W₃O₇(PO₄) in No. 19, (0 0 1) slab, O-terminated, with P, O, O, O, W, O, O, WO, O, O, O, W, O, O, W, O, O, O, WO, O, O, W, O, O, O, P, O, O, P, O, O, O, W, O, O, WO, O, O and WO beneath by DFT (r2SCAN) -> E_vac − EF 7.66 eV
PuTe₃ in No. 63 by r2SCAN+rVV10 -> volume per atom 30.5 Å3/atom
AgMgGaF6 in P-31c, interstitial H by hybrid DFT (HSE06) -> (+/−) charge transition level above the VBM 3.35 eV, (+/−) charge transition level below the CBM 1.21 eV
Cd₇ZnTe₈ in No. 216, vacancy on the Te sublattice (V_Te), site 16e, (x, y, z) = (0.38, 0.38, 0.38), μ limit with the lowest defect E_form by r2SCAN+rVV10 with HSE06 band edges (remark: further charges may be stable) -> E_form (EF at midgap) 1.77 eV
Ca₂Bi₂Se₅ in No. 164, Bi self-interstitial (Biᵢ), under the most favorable growth conditions for the defect by r2SCAN+rVV10 with HSE06 band edges (remark: further charges may be stable) -> E_form (EF at midgap) 0.59 eV
Li₂ScIO₆ in No. 146, N on the O site (N_O), Wyckoff site 9b, x = 0.01, y = 0.38, z = 0.45, at equilibrium with the host's decomposition phases by r2SCAN with HSE06 band edges -> defect formation energy ΔHD,q (q = +1, EF = EV) 3.92 eV, defect formation energy ΔHD,q (q = 0, EF = EV) 5.57 eV, defect formation energy ΔHD,q (q = -1, EF = EV) 8.34 eV
Bi₁₄MoO₂₄(1 1 2) surface in No. 1, BiO-terminated, with Bi₂O₂ and BiO₃ beneath, from the bulk band edges by DFT (r2SCAN) -> CBM depth below vacuum 2.27 eV
In₂GeS₄ in No. 62, vacancy on the S sublattice (V_S), 4c position, (x, y, z) = (0.38, 0.25, 0.47) by r2SCAN with HSE06 band edges (remark: further charges may be stable) -> (2+/0) charge transition level above the VBM 0.84 eV, (2+/0) charge transition level below the CBM 0.46 eV
L12 FeNi₃, dilute Bi solute by DFT (r2SCAN) (remark: it replaces Fe) -> solution energy referenced to the solute chemical potential at saturation 1.67 eV, ΔV on adding the solute 11.8 Å³ per solute atom
La3Cu3Sb4 in I-43d, C on Sb's site by r2SCAN with HSE06 band edges -> (0/−) charge transition level above the VBM 0.05 eV, (0/−) charge transition level below the CBM 0.48 eV
Zn₂Sn₂AsP₃(1 0 0) surface in No. 5, terminated by a half layer of AsP, with ZnSn beneath, from the bulk band edges by DFT (r2SCAN) -> ionization potential (IP) 5.25 eV
Rb₂PtCl₆ in No. 225, Pt self-interstitial (Ptᵢ) by r2SCAN+rVV10 with HSE06 band edges (remark: further charges may be stable) -> zero-phonon energy for electron capture at a centre of charge +2 1.71 eV, Franck–Condon shift for electron capture at charge +2 0.41 eV, average vibrational quantum for electron capture by a centre of charge +2 36 meV, lower-bound Huang-Rhys factor for capture of an electron by the defect with charge +2 11.5, classical nonradiative multiphonon (NMP) barrier for electron capture in charge state +2 1.03 eV, PL peak position for radiative electron capture by the +2 charge state 1.30 eV
La2Zr2O7 in Fd-3m, Ce on La's site by hybrid DFT (HSE06) -> (+/0) charge transition level above the VBM 2.31 eV, (+/0) charge transition level below the CBM 3.29 eV, (0/2−) charge transition level above the VBM 4.70 eV, (0/2−) charge transition level below the CBM 0.90 eV, (2−/3−) charge transition level above the VBM 5.22 eV, (2−/3−) charge transition level below the CBM 0.39 eV
LaAs₂(1 0 2) surface in No. 14, LaAs₂-terminated, with LaAs₂ beneath, from the bulk band edges by hybrid DFT (HSE06) -> CBM depth below vacuum 3.22 eV
LaAg₂(0 1 1) surface in No. 74, LaAg-terminated, with Ag beneath by DFT (r2SCAN) -> isotropic surface stress f (tensile positive) 0.3 N/m
AgCuAl₂Te₄(1 1 0) surface in No. 82, AgAlTe₂-terminated, with CuAlTe beneath, from the bulk band edges by r2SCAN+rVV10 -> CBM depth below vacuum 3.56 eV